According to BEEF-vdW, orthorhombic Co6Pd2FeNi (No. 38) (remark: doubtful: it includes the strain energy of another functional's geometry) has a mixing enthalpy with respect to Cmcm Co3PdNi and Cmcm Co3PdFe of 1.422 meV/atom.